zinc-blende GeSi [F-43m], Ce-for-Si substitution, in the growth environment that most promotes this defect | r2SCAN with HSE06 band edges | formation energy with Fermi level in mid gap: 3.82 eV